Simulation summary

r²SCAN+U run on BaFeO3 in I4/mcm finished: enthalpy of formation = -2.16 eV per atom
r2SCAN run on Al9 Hf4 Lu4 Ni2 in P-6m2 finished: enthalpy of formation = -0.51 eV per atom
r²SCAN+U run on CrVMo2O6 in R3 finished: enthalpy of formation = -2.16 eV per atom
r²SCAN+U run on Ca2 Fe1 O6 Rh1 in P2_1/c finished: enthalpy of formation = -2.12 eV per atom
PBE run on Nb9 Ru7 in Pm-3m finished: enthalpy of formation = -0.20 eV per atom
r²SCAN+D3 run on LuPtI in R-3m finished: enthalpy of formation = -1.20 eV per atom
r²SCANh run on Ag1 P1 S1 in Pnma finished: enthalpy of formation = -0.18 eV per atom
r²SCAN+rVV10 run on Ag1 Bi1 Br6 Cs2 in Fm-3m finished: enthalpy of formation = -1.30 eV per atom
r²SCAN+U run on B4 Na3 Ni4 O12 in R3 finished: enthalpy of formation = -1.92 eV per atom
r²SCAN+D4 run on Cl2 N2 S3 in P2_1 finished: enthalpy of formation = 0.17 eV per atom
r²SCAN+U run on F3 Fe2 Li2 O8 S2 in P1 finished: enthalpy of formation = -2.03 eV per atom
r²SCAN+rVV10 run on Be1 K1 P1 in P4/nmm finished: enthalpy of formation = -0.51 eV per atom
r2SCAN run on Cd1 Cs1 Sb1 in P6_3/mmc finished: enthalpy of formation = -0.53 eV per atom
r²SCAN+U run on Fe2O3 in C2 finished: enthalpy of formation = -1.63 eV per atom; vs experiment: Fe2O3 (hematite, R-3c): formation enthalpy -196.5 kcal/mol, or -1.704 eV/atom (298 K)
PBE run on TlBF4 in I41/amd finished: enthalpy of formation = -2.64 eV per atom
r²SCAN+U run on Pb2VTcO6 in C2/m finished: enthalpy of formation = -1.80 eV per atom